Simulation summary

clean W(110), surface W atom (bonded to H and 10 W, and to C of the adsorbate; level with the adsorbate-free surface's top heavy atom; one of 3 alike) beside reacted Pt(MeCp)Me3 (split into C8H13Pt (on W) and CH3 (on W)), θ = 0.88 nm⁻²
functional: PBEsol ΔSCF on r2SCAN+rVV10 geometries
remark: its lab check passed, but had no case like this; other products may be lower
tungsten 4f7/2 electron binding energy below the Fermi level after calibration against a single experimental peak: 31.21 eV
XPS chemical shift of W 4f7/2 from the substrate component: -0.18 eV